* CdHg3Zn3Te7 (R3m, #160), under biaxial strain of +2.4% in the (0001) plane: DFT-r2SCAN calculated smallest direct gap 0.303 eV
* Zr2TiCu3 (P4/mmm, #123): r²SCAN+rVV10 energy of formation -0.11 eV per atom
* CdZrSi2O7 (C2): BEEF-vdW mean electron mass 0.59 electron masses
* Hg5ZnS2Te4 (P3m1, #156), ε_[1-100] = +2%, uniaxial: DFT-PBEsol energy relative to the unstrained cell 1.403 meV/atom, uniaxial stress, positive in tension 0.811 GPa